Calculated properties

Within PBEsol+D3(BJ), Sb₂STe₂ [R3m] is found to have a calculated band gap of 0.22 eV.
Within r2SCAN, YAlTaNbO8 [P2] (on the lattice of YScTaNbO8) (remark: doubtful) is found to have an electron effective mass m* of 3.71 mₑ.
Within PET-OMAD-S (machine-learned potential), the calcium lead sulfide Ca₃PbS [Pm3̄m] (pressurized to 1 GPa) is found to have a compression modulus of 40 GPa.
Ge2SiC [Cm] (+1.5% uniaxial strain along [001]) was studied in GFN1-xTB (tight binding), where its N(E) within ~0.2 eV of E_F equals 0.066 states/eV per atom, its energy difference ΔE with respect to the unstrained lattice equals 1.918 meV/atom and its uniaxial stress (tension positive) equals 2.260 GPa.
Within SevenNet-l3i5 (machine-learned potential), ordered GaSe₀.₂₅S₀.₇₅ [Pm] is found to have a softest optical mode frequency at q = 0 (negative if unstable) of 49.69 cm-1.
intermetallic LiY₂Al [Fm3̄m] was studied in r2SCAN, where its average volume per atom equals 24.4 Å3/atom.
Within SevenNet-l3i5 (machine-learned potential), the tin strontium hafnium oxide SnSrHf₂O₆ [Amm2] is found to have an average volume per atom of 14.4 Å3/atom.
ordered Si₀.₅Ge₀.₅ [C2/m] (+1.5% equibiaxial strain in (100), other strain components zero) was studied in GLLB-SC (remark: doubtful), where its electron effective mass m* equals 0.11 mₑ.
intermetallic RhAgCu [P3m1] was studied in r2SCAN (remark: doubtful), where its average band velocity magnitude at E_F equals 3.876 10⁵ m/s.
Within AM05, intermetallic CuCoNi₂ [F4̄3m] is found to have a calculated band gap of 0.00 eV.
Cu2GaAlO4 [P-3m1] (+2% biaxial strain in the (0001) plane) was studied in PBEsol (remark: doubtful), where its reciprocal of the direction-averaged inverse hole effective mass equals 3.583 mₑ.
Within PBE, the zirconium copper silicide ZrCuSi₂ [P4/nmm] (-2% biaxial strain parallel to (001)) is found to have a unit-cell parameter a of 3.636 Å, a unit-cell edge length c of 9.271 Å, a volumetric mass density of 5.717 g cm⁻³, an average nearest-neighbor distance of 2.527 Å, a min. Zr–1NN distance of 2.725 Å and a d_max from Zr to its first coordination shell of 3.075 Å.
the sodium tantalum oxide NaTa₃O₈ [Pmmn] was studied in SevenNet-0+D3(BJ) (machine-learned potential), where its polycrystalline shear modulus in the Voigt-Reuss-Hill approximation equals 25.48 GPa and its isotropic Young's modulus in the Voigt–Reuss–Hill (VRH) scheme equals 67.61 GPa.
Ni₄As₃Bi [Pmm2] (uniaxial [100] strain of -1%) was studied in PBE, where its average volume per atom equals 15.9 Å3/atom.
Within PBE0@PBE, the lithium indium hafnium oxide LiInHf₂O₆ [R3] (uniaxial [0001] strain of +2%) is found to have a calculated E_g^dir of 6.596 eV.
Within rev-vdW-DF2, NbSn3S8 [Pm] is found to have an average Nb-site bond length (6 nearest neighbors) of 2.495 Å.
Within PBEsol, the molybdenum tungsten oxide MoWO₅ [I4mm] (remark: doubtful: it includes the strain energy of another functional's geometry) is found to have an enthalpy of formation of -1.88 eV/atom.
Within PBEsol, Co9Ag2Cu [Pm] is found to have a unit-cell parameter a of 6.008 Å, a unit-cell edge length b of 2.546 Å, a unit-cell edge length c of 9.428 Å, a volumetric mass density of 9.688 g cm⁻³, an average nearest-neighbor distance of 2.421 Å and a conventional unit cell angle β of 105.8 degrees.
Within PBE, Co2C [Pnnm] (+2.4% biaxial strain in the (001) plane) is found to have a N(E) within ~0.2 eV of E_F of 1.010 states/eV per atom, an energy difference ΔE with respect to the unstrained lattice of 12.51 meV/atom and a mean in-plane stress (negative in compression) of 8.662 GPa.
the sodium copper vanadium oxide NaCuVO₄ [Cmcm] was studied in rev-vdW-DF2, where its N(E) within ~0.4 eV of E_F equals 0.298 states/eV per atom, its spin polarization P close to the Fermi level equals -58.91 % and its largest on-site spin moment equals 0.605 Bohr magnetons.
Within BLYP, the copper cadmium tungsten oxide Cu₂CdWO₄ [I4mm] (pressurized to 8 GPa) is found to have an average volume per atom of 12.9 Å3/atom.
A two-dimensional crystal of In₂S₃ (indium sulfide) was studied in PBEsol, where its reciprocal of the direction-averaged inverse hole effective mass equals 0.515 mₑ.
Pb4SSe2Te [Pm] was studied in optB88-vdW, where its electron effective mass m* equals 0.29 mₑ.
Hg5SeTe4 [R3m] was studied in PBEsol, where its calculated band gap equals 0.00 eV.